Computed values

With DFT-PBEsol, we obtain for layered hexagonal (held flat) Al0.67Sc0.33N with Be on 12.5% of the cation sites and compensating vacancies on 4.17% of the N sites (stress-free, one quasi-random Al26Sc16Be6N46 cell) (remark: not checked against measurements) a lattice constant a of 3.411 Å and a lattice parameter c of 4.279 Å. Calculations on an S atom (in C2H5S; bonded to C, and to 2 La of the surface; accepting an H bond from O) of the adsorbed product of the step OH* + EtSH → SEt* + H2O on hydroxylated hexagonal La2O3(0001), with 10.0 OH per nm² (coverage 0.83 per nm²) with r²SCAN ΔSCF on r²SCAN+rVV10 geometries (remark: not checked against measurements; one of several forms of this termination; the surface is metastable, as it has a lower form; the product may have lower forms; a little less sure, as it converged slowly) yield a S 2p3/2 binding energy shift vs. S bound to H and C in gaseous EtSH of -4.16 eV and a final-state (screening) part of the S 2p3/2 shift (relative to S bonded to H and C in gaseous EtSH) of -2.06 eV. Calculations on interstitial H near the interface of HfO2/SiO2 on Si(110) (2.7 Å into the amorphous SiO2 from interface 4, the lower (110) face of Si against SiO2, bonded to 1 O at charge +1, bonded to 1 H at charge -1) with DFT-HSE06 (remark: one site in one model; a metastable level; the defect moves or rebonds away from this site; its depth differs with its charge; this method missed its lab check) yield a trap energy E_T − E_V for the +1/0 transition, referenced to the Si valence band of 0.88 eV, a distance of the (+1/0) trap level below E_C of Si of 0.24 eV, a thermodynamic transition level ε(+1/0) relative to the valence band maximum of amorphous HfO2 of 3.47 eV, a separation between the amorphous HfO2 conduction-band edge and the +1/0 trap level, E_C − E_t of 2.09 eV, a thermodynamic transition level ε(+1/0) relative to the valence band maximum of amorphous SiO2 of 4.30 eV and a separation between the amorphous SiO2 conduction-band edge and the +1/0 trap level, E_C − E_t of 3.17 eV. Calculations on a single N atom on freestanding 1L h-BN with one V_B defect with rev-vdW-DF2 on r²SCAN+rVV10 geometries (remark: r2SCAN+rVV10 missed the one such barrier measured; only between two bound sites, not for getting free; leaving the opening costs more; changing places with one of the sheet's atoms may be far easier; partly strain, at r2SCAN+rVV10's lattice constant) yield an activation barrier for migration from the landing site through the 2D layer of 0.67 eV. Calculations on an unsupported 7-cation-layer Hf0.5Zr0.5O2 (011) slab cleaved from the antipolar Pbca phase (indices defined for lattice constants 10.0, 5.2, 5.1 Å, hafnium and zirconium occupying alternate planes, nothing adsorbed) with r²SCAN+rVV10 (remark: not checked against measurements) yield a bond length averaged over cation layer 1 counting inward from the surface with the higher vacuum level E_vac of 2.042 Å, a bond length averaged over cation layer 2 counting inward from the surface with the higher vacuum level E_vac of 2.132 Å, a bond length averaged over cation layer 3 counting inward from the surface with the higher vacuum level E_vac of 2.147 Å, a bond length averaged over cation layer 4 counting inward from the surface with the higher vacuum level E_vac of 2.146 Å, a bond length averaged over cation layer 5 counting inward from the surface with the higher vacuum level E_vac of 2.146 Å and a bond length averaged over cation layer 6 counting inward from the surface with the higher vacuum level E_vac of 2.133 Å. Calculations on Ru(PhEt)(chd) adsorbed on Ru(0001) (PhEt: ethylbenzene, chd: 1,3-cyclohexadiene) with rev-vdW-DF2 (remark: this method missed its lab check on binding energies) yield a Gibbs adsorption energy within the harmonic approximation at 200 °C and 10 Pa of -0.60 eV, a Gibbs adsorption energy within the harmonic approximation at 300 °C and 10 Pa of -0.31 eV and a Gibbs adsorption energy within the harmonic approximation at 400 °C and 10 Pa of -0.03 eV. With DFT (LDA), we obtain for anatase-type TiO2 doped with 2 Ti-site P and 2 O-site N per 8 formula units (most stable configuration found, fully relaxed cell, P21 symmetry, ideal anatase axes with a ≤ b) (remark: not checked against measurements; includes local shifts around the defects) an average polar displacement of Ti along a of 0.016 Å, an average polar shift of Ti in the b direction of 0.016 Å, a mean Ti polar displacement along the c axis of 0.000 Å and a P_ion (formal charges) of 23.1 μC cm⁻². Calculations on the gas-phase reaction [GaH2(SH)]2 → 2 GaH2(SH) with a collision-limit estimate on ωB97M(2)//PBE0-D3(BJ) (remark: not checked against measurements) yield an upper bound on log10(k∞/s⁻¹) at 200 °C of 5.4, an upper bound on log10(k∞/s⁻¹) at 300 °C of 7.7 and an upper bound on log10(k∞/s⁻¹) at 400 °C of 9.3.